At the LAK level, ZnCdSe2 [Cmmm] shows an energy of mixing from CdSe and ZnSe in the P42/mnm structure of 12.05 meV/atom.